{"formula": "L10 PtPd", "sg": "P4/mmm", "case": "under -0.5% of biaxial strain in the (001) plane", "xc": "DFT (PBE)", "remark": "doubtful", "DOS within ~0.4 eV of E_F [states/eV per atom]": 1.579}